Ti₈Si₂CN₃ (#8) / PET-OMAD-S (machine-learned potential) / shear modulus (Hill average) 108.3 GPa / Young's modulus (Hill average) 272.3 GPa / highest zone-centre vibration of the computed cell 634.8 cm⁻¹ / energy of mixing from Ti4SiN2 and Ti4SiC2 in the Cmcm structure -6.563 meV/atom / Poisson's ratio (Hill average) 0.257 / longitudinal speed of sound in a polycrystal 8.223 km/s
Mg₃HgTe₂Se₂ (#35) / r2SCAN meta-GGA / shear modulus (Hill average) 15.00 GPa / Young's modulus (Hill average) 40.28 GPa / energy of mixing from Mg3HgTe4 and Mg3HgSe4 in the P-43m structure 15.47 meV/atom / Poisson's ratio (Hill average) 0.343 / longitudinal speed of sound in a polycrystal 3.657 km/s / transverse speed of sound in a polycrystal 1.789 km/s
CuAl₂AsSe₂ (#119) / PET-OMat-S (machine-learned potential) / shear modulus (Hill average) 31.86 GPa / Young's modulus (Hill average) 82.17 GPa / elastic constant C11 116.6 GPa / elastic constant C12 29.57 GPa / elastic constant C13 50.59 GPa / elastic constant C33 91.38 GPa
chalcopyrite zinc germanium arsenide / MACE-MPA-0 (machine-learned potential) / shear modulus (Hill average) 27.37 GPa / Young's modulus (Hill average) 71.77 GPa / elastic constant C11 88.96 GPa / elastic constant C12 52.32 GPa / elastic constant C13 51.23 GPa / elastic constant C33 83.14 GPa
Au₉CuAg₂ (#65) / EAM (force field) / shear modulus (Hill average) 32.28 GPa / Young's modulus (Hill average) 90.57 GPa / highest zone-centre vibration of the computed cell 152.3 cm⁻¹ / energy of mixing from Au3Cu and Au3Ag in the P4/mmm structure 7.090 meV/atom / Poisson's ratio (Hill average) 0.403 / longitudinal speed of sound in a polycrystal 3.397 km/s
SrAl₂Te₄ (#125) / PET-OMat-S (machine-learned potential) / shear modulus (Hill average) 13.61 GPa / Young's modulus (Hill average) 33.92 GPa / elastic constant C11 31.79 GPa / elastic constant C12 16.97 GPa / elastic constant C13 11.68 GPa / elastic constant C33 60.45 GPa
Co₃Pt₄Cu (#123) / MACE-MPA-0 (machine-learned potential) / shear modulus (Hill average) 97.39 GPa / Young's modulus (Hill average) 254.8 GPa / elastic constant C11 396.1 GPa / elastic constant C12 106.9 GPa / elastic constant C13 176.3 GPa / elastic constant C33 286.1 GPa
RbCdBiBrCl₅ (#1) / PET-OMAD-S (machine-learned potential) / shear modulus (Hill average) 4.40 GPa / Young's modulus (Hill average) 11.83 GPa / highest zone-centre vibration of the computed cell 235.9 cm⁻¹ / energy of mixing from RbCdBiBr6 and RbCdBiCl6 in the P312 structure -0.244 meV/atom / Poisson's ratio (Hill average) 0.343 / longitudinal speed of sound in a polycrystal 2.247 km/s
LaYMg₅Cd (#123) / SevenNet-0 (machine-learned potential) / shear modulus (Hill average) 12.71 GPa / Young's modulus (Hill average) 34.62 GPa / elastic constant C11 61.76 GPa / elastic constant C12 25.36 GPa / elastic constant C13 36.82 GPa / elastic constant C33 53.59 GPa
HfTa₂C₂ (#71) / PET-OMAD-S (machine-learned potential) / shear modulus (Hill average) 142.0 GPa / Young's modulus (Hill average) 350.0 GPa / Poisson's ratio (Hill average) 0.233 / longitudinal speed of sound in a polycrystal 5.400 km/s / transverse speed of sound in a polycrystal 3.188 km/s / elastic Debye temperature 442.5 K
FeAu5 (C2/m) / EAM (force field) / shear modulus (Hill average) 37.87 GPa / Young's modulus (Hill average) 105.9 GPa / highest zone-centre vibration of the computed cell 180.3 cm⁻¹ / Poisson's ratio (Hill average) 0.399 / longitudinal speed of sound in a polycrystal 3.529 km/s / transverse speed of sound in a polycrystal 1.450 km/s
WSiGe (#153) / PET-OMAD-S (machine-learned potential) / shear modulus (Hill average) 122.7 GPa / Young's modulus (Hill average) 306.2 GPa / highest zone-centre vibration of the computed cell 359.7 cm⁻¹ / energy of mixing from WSi2 and WGe2 in the P6222 structure 27.60 meV/atom / Poisson's ratio (Hill average) 0.248 / longitudinal speed of sound in a polycrystal 5.724 km/s
Zr₃Pt₃ZnAl₂ (#38) / PET-OMat-S (machine-learned potential) / shear modulus (Hill average) 60.26 GPa / Young's modulus (Hill average) 159.0 GPa / Poisson's ratio (Hill average) 0.319 / longitudinal speed of sound in a polycrystal 4.736 km/s / transverse speed of sound in a polycrystal 2.441 km/s / elastic Debye temperature 311.4 K
RbCdSbCl₆ (#149) / r2SCAN meta-GGA / shear modulus (Hill average) 5.12 GPa / Young's modulus (Hill average) 13.80 GPa / elastic constant C11 30.09 GPa / elastic constant C12 19.30 GPa / elastic constant C13 11.51 GPa / elastic constant C33 12.57 GPa
Sc2PdAg (Fm-3m) / PET-OMAD-S (machine-learned potential) / shear modulus (Hill average) 34.79 GPa / Young's modulus (Hill average) 93.62 GPa / elastic constant C11 130.3 GPa / elastic constant C12 86.45 GPa / elastic constant C44 47.43 GPa / Poisson's ratio (Hill average) 0.346
3R-WS2 (R3m) / rev-vdW-DF2 / shear modulus (Hill average) 42.36 GPa / Young's modulus (Hill average) 102.7 GPa / elastic constant C11 244.6 GPa / elastic constant C12 54.71 GPa / elastic constant C13 13.92 GPa / elastic constant C33 47.38 GPa [experimental value: WS2 (P63/mmc): Young's modulus = 302.4 GPa (monolayer)]
Cu₂In₂S₃Te (#5) / PET-MAD-S 1.6 (machine-learned potential) / shear modulus (Hill average) 23.05 GPa / Young's modulus (Hill average) 61.62 GPa / Poisson's ratio (Hill average) 0.337
Hf₅Mn₄Ru (#123) / MACE-MPA-0 (machine-learned potential) / shear modulus (Hill average) 81.88 GPa / Young's modulus (Hill average) 205.5 GPa / elastic constant C11 273.0 GPa / elastic constant C12 75.55 GPa / elastic constant C13 74.64 GPa / elastic constant C33 263.8 GPa
RhCo8 (I4/mmm) / MACE-MPA-0 (machine-learned potential) / shear modulus (Hill average) 104.1 GPa / Young's modulus (Hill average) 266.3 GPa / elastic constant C11 363.6 GPa / elastic constant C12 87.78 GPa / elastic constant C13 155.3 GPa / elastic constant C33 288.1 GPa
Ti₃Pd₇ (#12) / PET-OMAD-S (machine-learned potential) / shear modulus (Hill average) 82.50 GPa / Young's modulus (Hill average) 215.0 GPa / Poisson's ratio (Hill average) 0.303 / longitudinal speed of sound in a polycrystal 5.377 km/s / transverse speed of sound in a polycrystal 2.859 km/s / elastic Debye temperature 389.0 K
Mg₅Rh₄Ga₂ (#2) / PET-OMat-S (machine-learned potential) / shear modulus (Hill average) 35.46 GPa / Young's modulus (Hill average) 94.88 GPa / Poisson's ratio (Hill average) 0.338 / longitudinal speed of sound in a polycrystal 4.854 km/s / transverse speed of sound in a polycrystal 2.402 km/s / elastic Debye temperature 315.2 K
Ni₄InSb (#63) / MACE-MPA-0 (machine-learned potential) / shear modulus (Hill average) 59.17 GPa / Young's modulus (Hill average) 154.4 GPa / Poisson's ratio (Hill average) 0.305 / longitudinal speed of sound in a polycrystal 4.836 km/s / transverse speed of sound in a polycrystal 2.563 km/s / elastic Debye temperature 349.9 K
Fe₂Co₅Ni₃ (#156) / MACE-MPA-0 (machine-learned potential) / shear modulus (Hill average) 59.83 GPa / Young's modulus (Hill average) 160.5 GPa / elastic constant C11 263.2 GPa / elastic constant C12 152.4 GPa / elastic constant C13 92.81 GPa / elastic constant C33 318.5 GPa
RhPt4Al5 (P4/m) / MACE-MPA-0 (machine-learned potential) (remark: doubtful: it relaxed to a cell whose proportions differ from the given one's by over 8%) / shear modulus (Hill average) 62.26 GPa / Young's modulus (Hill average) 169.8 GPa / elastic constant C11 283.7 GPa / elastic constant C12 144.2 GPa / elastic constant C13 184.9 GPa / elastic constant C33 282.4 GPa
In₄AsNSb₂ (#6) / GGA-PBEsol / shear modulus (Hill average) 20.41 GPa / Young's modulus (Hill average) 54.54 GPa / highest zone-centre vibration of the computed cell 487.2 cm⁻¹ / energy of mixing from In2AsSb and In2NSb in the Pmc21 structure 42.55 meV/atom / Poisson's ratio (Hill average) 0.336 / Vickers hardness (empirical estimate) 3.083 GPa
Cs₆GaBAs₄ (#5) / r2SCAN meta-GGA / shear modulus (Hill average) 4.07 GPa / Young's modulus (Hill average) 11.09 GPa / energy of mixing from Cs3BAs2 and Cs3GaAs2 in the C2/c structure 6.563 meV/atom / Poisson's ratio (Hill average) 0.362 / longitudinal speed of sound in a polycrystal 2.219 km/s / transverse speed of sound in a polycrystal 1.033 km/s
CoPdPt₃Ni₄ (#42) / EAM (force field) / shear modulus (Hill average) 56.37 GPa / Young's modulus (Hill average) 154.9 GPa / highest zone-centre vibration of the computed cell 246.3 cm⁻¹ / energy of mixing from CoPt4Ni4 and CoPd4Ni4 in the I4/mmm structure 12.34 meV/atom / Poisson's ratio (Hill average) 0.374 / longitudinal speed of sound in a polycrystal 4.390 km/s
Ba2Cu2O3 (C2/m) / MACE-MPA-0 (machine-learned potential) / shear modulus (Hill average) 15.56 GPa / Young's modulus (Hill average) 41.97 GPa / Poisson's ratio (Hill average) 0.349 / longitudinal speed of sound in a polycrystal 3.714 km/s / transverse speed of sound in a polycrystal 1.788 km/s / elastic Debye temperature 213.8 K
CuAgSnS2Se (P21) / PET-OMAD-S (machine-learned potential) / shear modulus (Hill average) 17.06 GPa / Young's modulus (Hill average) 46.87 GPa / highest zone-centre vibration of the computed cell 341.0 cm⁻¹ / energy of mixing from Ag2SnS2Se and Cu2SnS2Se in the Cmc21 structure 0.664 meV/atom / Poisson's ratio (Hill average) 0.374 / longitudinal speed of sound in a polycrystal 3.981 km/s
In₂AlGa₃P₄As₂ (#5) / PET-OMAD-S (machine-learned potential) / shear modulus (Hill average) 34.36 GPa / Young's modulus (Hill average) 88.54 GPa / highest zone-centre vibration of the computed cell 399.4 cm⁻¹ / energy of mixing from InAl2P2As and InGa2P2As in the Imm2 structure -1.116 meV/atom / Poisson's ratio (Hill average) 0.288 / Vickers hardness (empirical estimate) 5.189 GPa
BaIn₄Bi₂ (#136) / PET-MAD-S 1.6 (machine-learned potential) / shear modulus (Hill average) 4.12 GPa / Young's modulus (Hill average) 11.83 GPa / elastic constant C11 34.62 GPa / elastic constant C12 28.03 GPa / elastic constant C13 26.52 GPa / elastic constant C33 43.71 GPa
Rh6CuNiAl4 (I4/mmm) / SevenNet-0 (machine-learned potential) / shear modulus (Hill average) 46.07 GPa / Young's modulus (Hill average) 128.2 GPa / highest zone-centre vibration of the computed cell 316.9 cm⁻¹ / energy of mixing from Rh3CuAl2 and Rh3NiAl2 in the P4/mmm structure 5.729 meV/atom / Poisson's ratio (Hill average) 0.392 / longitudinal speed of sound in a polycrystal 5.465 km/s